Formula	Space group	Case	experiment	Functional	Result
Fe7Al3	C2/m	-	-	r²SCAN	volume 12.3 Å³/atom
ZrCuSn	Pnma	-	-	the RPA on a reaction (on r2SCAN's orbitals)	energy released on reaction with solid S (RPA) 2.35 eV per S atom
In6WO12	#148	ISPIN = 1	-	r²SCAN	density 7.55 g/cc; E_coh 4.91 eV per atom
Ca2Sc2FeAl3	P4/mmm	-	-	r²SCAN	volume 21.7 Å³/atom
Ca3TlN	#221	-	-	r²SCAN	elastic shear modulus 38 GPa; tensile modulus 92 GPa
NdOsI	#164	(0001) face	-	r2SCAN+rVV10	surface formation energy 0.12 J m-2
ZnMnS2	#156	-	-	r²SCAN	enthalpy of formation -1.04 eV per atom
NaBr (sodium bromide)	#194	-	NaBr (Fm-3m): shear modulus 11.4 GPa; NaBr (cubic, Fm-3m): Young's modulus 28 GPa (polycrystal, 293 K)	r²SCAN	elastic shear modulus 4 GPa; tensile modulus 12 GPa